Y$_2$GeS$_5$ (space group P2$_1$/c, No. 14) by DFT-r2SCAN → energy offset between the first and second valence bands 0.00 eV
Sr5Ta4O15 (space group P-3c1) by DFT-r2SCAN → energy offset between the first and second valence bands 0.00 eV
NaGaUO$_5$ (space group C2/c, No. 15) by DFT-r2SCAN → energy offset between the first and second valence bands 0.12 eV
BaHfN2 (space group P4/nmm) by DFT-r2SCAN → energy offset between the first and second valence bands 0.00 eV
C16H16S2 (space group P21/c) by r²SCAN+rVV10 → energy offset between the first and second valence bands 0.00 eV
TlNbF6 (space group Fm-3m) by DFT-r2SCAN → energy offset between the first and second valence bands 1.60 eV
Ag$_2$InBS$_4$ (space group I$\bar{4}$, No. 82) by DFT-r2SCAN → energy offset between the first and second valence bands 0.76 eV
SrLaAgS$_3$ (space group Pnma, No. 62) by DFT-r2SCAN → energy offset between the first and second valence bands 0.14 eV